Computed values

r²SCAN+rVV10 on rescaled r²SCAN geometries predicts that the P_i defect in W (Pm-3n, #223) (P_P2 = 1 bar, solid solution only, compounds not considered) (remark: not checked against measurements) has a log10 of the equilibrium concentration of dissolved P in atoms per host atom at 100 °C of -44.7, a log10 of the equilibrium concentration of dissolved P in atoms per host atom at 400 °C of -27.0 and a log10 of the equilibrium concentration of dissolved P in atoms per host atom at 800 °C of -18.8.
RPBE on rescaled r²SCAN geometries predicts that the P_i defect in TiAlN2 (I4_1/amd, #141) (kick-out configuration with P on the N site, in equilibrium with 1 bar P2, provided no compound precipitates) (remark: not checked against measurements; the small cell strains the interstitial, raising its energy) has a log10 of the equilibrium concentration of dissolved P in atoms per host atom at 100 °C of -90.4, a log10 of the equilibrium concentration of dissolved P in atoms per host atom at 400 °C of -52.4 and a log10 of the equilibrium concentration of dissolved P in atoms per host atom at 800 °C of -34.6.
PBEsol on rescaled r²SCAN geometries predicts that the P_i defect in Ni2Al3 (P-3m1, #164) (P_Al plus the kicked-out Al atom, p_PH3 = p_H2 = 1 bar, competing compounds not considered) (remark: not checked against measurements) has a log10 of the equilibrium concentration of dissolved P in atoms per host atom at 100 °C of -6.1 and a log10 of the equilibrium concentration of dissolved P in atoms per host atom at 400 °C of -3.1.
RPBE on rescaled r²SCAN geometries predicts that the P_i defect in TaSi2 (P6_222, #180) (in 1 bar PH3 + 1 bar H2, provided no compound precipitates) (remark: not checked against measurements) has a log10 of the equilibrium concentration of dissolved P in atoms per host atom at 100 °C of -55.5, a log10 of the equilibrium concentration of dissolved P in atoms per host atom at 400 °C of -30.7 and a log10 of the equilibrium concentration of dissolved P in atoms per host atom at 800 °C of -19.1.